{"formula": "hexagonal scandium bismuthide", "sg": "P6_3/mmc", "case": "spin polarisation off", "xc": "DFT-r2SCAN", "rigidity modulus [GPa]": 38, "elastic modulus [GPa]": 96}
{"formula": "tetragonal ZnBaCl4", "sg": "I4_1/a", "xc": "r²SCAN+rVV10", "rigidity modulus [GPa]": 13, "elastic modulus [GPa]": 34}
{"formula": "Dion–Jacobson layered perovskite Nb2LaCsO7", "xc": "DFT-r2SCAN", "rigidity modulus [GPa]": 46, "elastic modulus [GPa]": 117}
{"formula": "cubic GdSi3", "sg": "Pm-3m", "xc": "DFT-r2SCAN", "rigidity modulus [GPa]": 47, "elastic modulus [GPa]": 119}
{"formula": "hexagonal Cu4Zr3Ge2", "sg": "P-62m", "xc": "DFT-PBE", "rigidity modulus [GPa]": 71.2, "elastic modulus [GPa]": 182}
{"formula": "Pb3Ta4O13", "sg": "R3m", "xc": "DFT-r2SCAN", "rigidity modulus [GPa]": 81, "elastic modulus [GPa]": 200}
{"formula": "tetragonal TlGd2SrN", "sg": "P4/mmm", "xc": "DFT-r2SCAN", "rigidity modulus [GPa]": 52.5, "elastic modulus [GPa]": 126}
{"formula": "tetragonal CuSr2AgO4", "sg": "P4/mmm", "xc": "DFT-r2SCAN", "rigidity modulus [GPa]": 59, "elastic modulus [GPa]": 151}
{"formula": "tetragonal ThP2", "sg": "I4mm", "xc": "DFT-r2SCAN", "rigidity modulus [GPa]": 52, "elastic modulus [GPa]": 128}
{"formula": "BaBiAuTe3", "sg": "Cmcm", "xc": "r²SCAN+rVV10", "rigidity modulus [GPa]": 20, "elastic modulus [GPa]": 52}
{"formula": "cotunnite-type zirconia", "lab value": "ZrO2 (baddeleyite, P21/c): shear modulus 97 GPa; ZrO2 (phase not stated): Young's modulus 200 GPa (ceramic, in tension)", "xc": "DFT-PBE", "rigidity modulus [GPa]": 84, "elastic modulus [GPa]": 221}
{"formula": "orthorhombic Mn5H2F8", "sg": "Pmn2_1", "xc": "r²SCAN+U", "rigidity modulus [GPa]": 29, "elastic modulus [GPa]": 79}
{"formula": "ScCuBeP2", "sg": "P3m1", "xc": "DFT-r2SCAN", "rigidity modulus [GPa]": 65, "elastic modulus [GPa]": 163}
{"formula": "RbBeP", "sg": "P63/mmc", "xc": "r²SCAN+rVV10", "rigidity modulus [GPa]": 36.7, "elastic modulus [GPa]": 87.8}
{"formula": "L10 CuNi", "sg": "P4/mmm", "lab value": "Cu0.5Ni0.5 (alloy, Fm-3m): Young's modulus 200 GPa (film, homogeneous annealed foil, (111) texture, in-plane, microtensile test)", "xc": "DFT-r2SCAN", "rigidity modulus [GPa]": 70, "elastic modulus [GPa]": 188}
{"formula": "rhombohedral AlHF4", "sg": "R3", "xc": "DFT-r2SCAN", "rigidity modulus [GPa]": 27, "elastic modulus [GPa]": 63}
{"formula": "rhombohedral MoTaC2", "sg": "R-3m", "xc": "DFT-r2SCAN", "rigidity modulus [GPa]": 205.1, "elastic modulus [GPa]": 512}
{"formula": "hexagonal ordered Ba0.5Sr0.5Sn2As2", "sg": "P-6m2", "case": "spin polarisation off", "xc": "DFT-r2SCAN", "rigidity modulus [GPa]": 29, "elastic modulus [GPa]": 70}
{"formula": "cubic perovskite HgCsF3", "xc": "DFT-r2SCAN", "rigidity modulus [GPa]": 19, "elastic modulus [GPa]": 52}
{"formula": "rhombohedral ZrNiF6", "sg": "R-3", "xc": "DFT-r2SCAN", "rigidity modulus [GPa]": 25.4, "elastic modulus [GPa]": 48}
{"formula": "tetragonal Ir2KAs2", "sg": "I4/mmm", "xc": "r²SCAN+rVV10", "rigidity modulus [GPa]": 39, "elastic modulus [GPa]": 98}
{"formula": "orthorhombic Ca2Tl2O5", "sg": "Cmcm", "xc": "DFT-r2SCAN", "rigidity modulus [GPa]": 43, "elastic modulus [GPa]": 114}
{"formula": "BaMg2V2O8", "sg": "R-3", "xc": "r²SCAN+rVV10", "rigidity modulus [GPa]": 51.1, "elastic modulus [GPa]": 126}
{"formula": "tetragonal HgTl2Te4", "sg": "I-42d", "case": "spin polarisation off", "xc": "r²SCAN+rVV10", "rigidity modulus [GPa]": 6, "elastic modulus [GPa]": 18}